Calculated properties

Task: estimate the rev-vdW-DF2 result for Sb incorporated on the Sn sublattice (SbSn) (site 1 of 4) in SrY$_2$Sn$_9$ (space group P4/mmm) (1 in 18).
Answer: N(E) within ~0.4 eV of E$_F$ 0.517 states/eV per atom

Q: What does r2SCAN+D3(BJ) give for Ir incorporated on the Sn sublattice (IrSn) in CdI2-type SnSe$_2$ (1 in 9)?
A: The lattice parameter a is 3.832 angstrom, the lattice parameter c is 5.962 angstrom, the average distance from the dopant site to its 6 nearest neighbors is 2.500 angstrom and the change in average atomic volume is -3.877 %.

Task: estimate the MACE-MPA-0 (machine-learned potential) result for GaBiO4 (space group Cmmm).
Answer: K$_0$ 150 GPa

Q: What does DFT-PBEsol give for Sc8TaSbS4 (space group Amm2)?
A: The N(E) within ~0.4 eV of E$_F$ is 0.752 states/eV per atom and the highest Γ-point phonon frequency of the simulation cell is 363.9 cm⁻¹.

Task: estimate the rVV10 result for Mn3Se4Te2 (space group P3m1).
Answer: N(E) within ~0.4 eV of E$_F$ 0.622 states/eV per atom, spin polarisation of the electronic states near the Fermi level -6.43 % and highest spin magnetic moment among all atomic sites 3.143 μ_B

Q: What does DFT-PBEsol give for a neutral Ba vacancy (6-fold site) in Ba2Cd2Sb3 (space group C2/m) (28-atom cell, from the pure elements) (remark: doubtful: it relaxed to a cell whose proportions differ from the given one's by over 8%)?
A: The E$_f$ is 3.8 eV.

Q: What does DFT-PBEsol give for Hg$_2$NbF$_6$ (space group P-31m)?
A: The volume is 17 Å3/atom.

Task: estimate the DFT (r2SCAN) result for the (010) surface of CoNiTe$_4$ (space group C2/m) (3.8 Å film) (remark: doubtful: it includes the strain energy of another functional's geometry).
Answer: specific surface energy 0.5 J/m2

Q: What does DFT-PBEsol give for Ta incorporated on the Zr sublattice (TaZr) (site 2 of 2) in ScHfZr$_2$ (space group Pnma) (1 in 16)?
A: The ΔE$_{sub}$ is 0.6 eV.

Q: What does DFT (r2SCAN) give for Na incorporated on the Pt sublattice (NaPt) in Pt$_2$Al$_3$ (space group P-3m1) (1 in 18)?
A: The N(E) within ~0.4 eV of E$_F$ is 0.185 states/eV per atom.

Task: estimate the BEEF-vdW result for Sc$_4$AsSbBi$_2$ (space group P2/m).
Answer: N(E) within ~0.4 eV of E$_F$ 0.250 states/eV per atom

Q: What does hybrid DFT (HSE06) give for the (100) surface of ScZr$_2$Zn$_5$ (space group I4/mmm) (6.6 Å film)?
A: The theoretical bandgap is 0.0 eV.

Task: estimate the hybrid DFT (HSE06) result for the (100) surface of LaRuSn$_3$ (space group I4mm) (4.7 Å film).
Answer: E$_{vac}$ − E$_F$ 4.0 eV

Q: What does vdW-DF-cx give for MgPtGa3 (space group I4mm)?
A: The N(E) within ~0.2 eV of E$_F$ is 0.341 states/eV per atom.

Task: estimate the DFT-PBEsol result for the (100) surface of Al$_2$O$_3$ (space group Cmc2$_1$) (19.4 Å film).
Answer: E$_{vac}$ − E$_{VBM}$ 8.6 eV

In the lab, AgInO2 (R-3m) shows a band gap of 1.9 eV (α, delafossite).
Task: estimate the hybrid DFT (HSE06) result for 3R-AgInO$_2$.
Answer: theoretical bandgap 1.6 eV

Task: estimate the HSEsol result for the (001) surface of β-SrHN (11.1 Å film).
Answer: electron affinity 0.9 eV

Q: What does r2SCAN+D3(BJ) give for a neutral Se-site vacancy (VSe) (next to 3 W) in TaW$_3$S$_4$Se$_4$ (space group Pmm2) (24-atom cell)?
A: The average outward relaxation of the first-neighbor shell around the defect is -0.057 angstrom and the maximum host-atom displacement is 0.066 angstrom.

Q: What does r2SCAN+D3(BJ) give for a sheet of ZrTeSe4 (space group P2/m) (1 layer)?
A: The electron affinity is 4.7 eV.

Task: estimate the DFT-PBEsol result for the (110) surface of TiMnFePt (space group F-43m) (8.5 Å film) (remark: doubtful).
Answer: net magnetization 1.1 μ_B/atom

Task: estimate the DFT (r2SCAN) result for PdSnS (space group Pca2$_1$).
Answer: theoretical bandgap 0.3 eV

Q: What does r2SCAN+rVV10 give for a neutral Pt-site vacancy (VPt) (site 2 of 4) in Ca$_2$MgPt$_7$P$_3$ (space group I-4m2) (26-atom cell, from the pure elements)?
A: The E$_f$ is 1.8 eV.

Task: estimate the hybrid DFT (HSE06) result for a neutral Fe-site vacancy (VFe) in CaFeOSe (space group Pnma) (32-atom cell).
Answer: theoretical HOMO-LUMO gap 1.922 eV, total spin magnetic moment of the cell 4 μ_B and highest spin magnetic moment among all atomic sites 3.924 μ_B

Task: estimate the optPBE-vdW result for a neutral Si-site vacancy (VSi) (site 3 of 11) in Sn$_2$GeSi$_{11}$ (space group Cm) (42-atom cell, from the pure elements) (remark: doubtful: it includes the strain energy of another functional's geometry).
Answer: E$_f$ 0.9 eV

When SiO2 (quartz, P3121) is measured, the band gap is 9.0 eV (approximate).
Q: What does HISS give for alpha-cristobalite SiO$_2$?
A: The theoretical bandgap is 8.6 eV.

Task: estimate the DFT (r2SCAN) result for the (11-20) surface of CsICl$_6$ (space group R-3m) (20.0 Å film).
Answer: specific surface energy 0.0 J/m2

Task: estimate the WC result for TaNbW$_2$ (space group P4mm).
Answer: N(E) within ~0.4 eV of E$_F$ 0.696 states/eV per atom

Task: estimate the DFT (r2SCAN) result for the (110) surface of Fe$_2$CoGe (space group F-43m) (6.0 Å film).
Answer: net magnetization 1.7 μ_B/atom

Task: estimate the r2SCAN+D3(BJ)-ATM result for Nb incorporated on the Zr sublattice (NbZr) (next to 4 S and 2 Se) in ZrSSe (space group Pm) (1 in 8).
Answer: theoretical HOMO-LUMO gap 0.000 eV

Q: What does DFT-PBEsol give for O incorporated on the N sublattice (ON) (site 5 of 5) in Hf$_6$Zr$_2$CN$_7$ (space group Pmmm) (1 in 14)?
A: The ΔE$_{sub}$ is -1.0 eV.

Q: What does DFT-PBEsol give for a neutral Ge-site vacancy (VGe) in Ta$_2$Mn$_3$Ge (space group R-3m) (24-atom cell, from the pure elements)?
A: The E$_f$ is 3.5 eV.

Q: What does r2SCAN+rVV10 give for neutral interstitial N (N$_{i}$) in V$_3$N$_2$ (space group R-3c) (40-atom cell, V-rich)?
A: The E$_f$ is 2.2 eV.